First-principles data

- a single O adatom on Ni(111): RPBE d(ad–Ni), shortest, most stable site 1.85 Å, height above the topmost atom of the clean surface at the most stable adsorption site 1.20 Å, Bader charge at the most stable site -0.89 e, magnitude of the Hirshfeld atomic spin population N↑ − N↓ of the adatom at the minimum-energy site 0.14 Bohr magnetons, energy cost of moving from the fcc to the hcp hollow 0.113 eV